Simulation summary

- (010)-oriented monoclinic La2MnNiO6 surface, 10.8 Å thick layer: r²SCAN+rVV10 magnetic moment 0.50 μB/atom
- Al6Cu3Ni (#156): MS-PBEl density of states within about 0.2 eV of the Fermi level 0.263 states/eV per atom
- ilmenite CdSnO3 (R-3), Hf substituting for Sn, 1 in 8: r²SCAN theoretical widest gap near the Fermi level 2.010 eV, theoretical gap between filled and empty levels 2.010 eV [lab value: undoped CdSnO3 (ilmenite, R-3): band gap 3.07 eV]
- ordered CaPd2Sn0.5Ge1.5 (#115), substitutional arsenic impurity at the germanium site (4-fold site), 1-in-12 replacement: MS1 density of states within about 0.4 eV of the Fermi level 0.472 states/eV per atom
- (11-20)-oriented C3HfNbV surface (#156), 4.7 Å thick layer: HSE06 theoretical band gap 0.00 eV
- GaRh4Sc3 (#166), substitutional silicon impurity at the gallium site, 1-in-4 replacement: PBEsol density of states within about 0.4 eV of the Fermi level 0.401 states/eV per atom
- GaMn3 (#221): LDA theoretical band gap 0.00 eV [lab value: GaMn3 (tetragonal DO22, I4/mmm): band gap 0 eV (a metal, no gap)]
- Mg5VO6 (C2/m), (010) surface, 13.4 Å film: r²SCAN+D3(BJ)-ATM (remark: doubtful: the run may have ended in a false, metastable or unconverged electronic or spin state) magnetic moment 0.20 μB/atom